Calculations on gaseous ZnEt(nBu) (name: butyl(ethyl)zinc) with B2GP-PLYP-D3(BJ)//ωB97X-D3(BJ) (remark: not checked against measurements) yield an adiabatic IP of 7.99 eV.
Calculations on gaseous Fe(CO)4 (name: tetracarbonyliron) with r²SCAN-D4//ωB97X-D3(BJ) (remark: a ground state's spin is unsure) yield a singlet–triplet electronic energy gap (E_S − E_T) of 0.29 eV.
With transition-state theory on rev-vdW-DF2//r²SCAN+rVV10, we obtain for Mo(CO)6 adsorbed on a full inhibitor layer of acetic acid (bound by AcOH + OH* → C2H3O2* + H2O; 3.4 per nm²) on amorphous SiO₂ with 4.1×10¹⁴ OH/cm² (cell footprint 1.45 nm², gas pressure set to 10 Pa) (remark: not checked against measurements; one patch of a glass that a learned potential made; the slab has a lower form; with estimated vibrations) a log10 of the fractional coverage of physisorbed or chemisorbed intact molecules in equilibrium with the gas at 250 °C, not counting reactions of -8.1.
With LAK + Landauer transport, we obtain for interstitial carbon at an asymmetric 70° grain boundary in hexagonal close-packed ruthenium, boundary planes (10 6̄ 4̄ 1)/(8 6̄ 2̄ 9̄) (MLFF-screened site, rank 19 out of 94 counting from the most stable, areal solute concentration 0.99 atoms/nm²) (remark: the same calculation in r2SCAN missed its lab check on pure metals' clean boundaries) a change in specific resistance relative to the clean grain boundary of 0.082 fΩ m², an AR of 0.847 fΩ m², a 1 − T̄ for electrons incident from the (10 6̄ 4̄ 1) grain (T̄ = mean transmission probability) of 54.5 %, a 1 − T̄ for electrons incident from the (8 6̄ 2̄ 9̄) grain (T̄ = mean transmission probability) of 59.9 % and an areal Landauer conductance of 0.6758 ×10¹⁵ S/m².